With HSE06 hybrid DFT, we obtain for monoclinic Zn2Ca3Si4 in C2/m, no. 12 a calculated band gap of 0.0 eV. With HSE12s, we obtain for orthorhombic Rh3Ta2 in Fdd2, no. 43 a calculated band gap of 0.0 eV. With HISS, we obtain for the B1 neptunium monosulfide(001) surface (thickness t = 8.1 Å) a calculated band gap of 0.0 eV. With HSE06 hybrid DFT, we obtain for the (100) surface of YSc2ZrSb2 in I4mm (8.3 Å film) a calculated band gap of 0.0 eV. With r²SCAN+D3(BJ), we obtain for monoclinic SbAs5S3Se6 in Cm, no. 8 a calculated band gap of 0.6 eV. With PBEsol+DMFT, we obtain for the monoclinic RhFeS4(010) surface in P2_1/c, no. 14 (thickness t = 8.2 Å) a calculated band gap of 0.0 eV. With HISS, we obtain for a film with its surfaces parallel to the (11-20) planes of gadolinium(III) oxide (Gd2O3) (t ≈ 7 Å, outermost Gd atoms replaced with La) a calculated band gap of 4.2 eV. Calculations on tetragonal ZnCo6Ru in P4/mmm, no. 123 with DFT (PBEsol) yield a calculated band gap of 0.0 eV. Calculations on the tetragonal Nb2ZrHfSi2(100) surface in I4mm, no. 107 (thickness t = 5.7 Å) with HSE06 hybrid DFT yield a calculated band gap of 0.0 eV. Calculations on the (100) surface of NbWB in Cmcm (6.5 Å film) with HSE06 hybrid DFT yield a calculated band gap of 0.0 eV. Calculations on tetragonal AlCu6Ge in P4/mmm, no. 123 with DFT (PBEsol) yield a calculated band gap of 0.0 eV. With vdW-DF-C09, we obtain for triclinic GaInB2As2P2 in P1, no. 1 a calculated band gap of 0.2 eV.